Task: estimate the RPBE result for fcc Ir Σ3(112)[1-10] symmetrical tilt grain boundary with Ru solute (one solute per 0.72 nm² of boundary area) (remark: the same calculation in r2SCAN missed its lab check).
Answer: segregation energy from a substitutional site in bulk Ir (negative if bound) (most stable site) 0.01 eV